First-principles data

Tl3Sc2VS6 (C2/m, #12)
functional: r²SCAN
E_above_hull: 33 meV/atom
cohesive energy per atom: 4.41 eV atom⁻¹
D_calc: 5.82 g/cm^3
formation energy per atom including spin-orbit coupling: -1.313 eV atom⁻¹

TiTa6W2 (C2/m, #12)
functional: r²SCAN
average net Bader charge per Ti atom: 1.17 e
average net Bader charge per Ta atom: 0.15 e
average net Bader charge per W atom: -1.04 e

C22H20N4O6 (P-1, #2)
functional: r2SCAN+rVV10
electron effective mass along a direction 3° from [100]: 2.0 m0
electron effective mass at 13° from the c axis: 3.8 m0
me* at 10° from the (010) plane normal: 6.6 m0

Mn2Am2O7 (Fd-3m, #227)
functional: r2SCAN+U
L* value: 49
redness (a*): -7
CIELAB b*: -3
chroma (C*ab): 8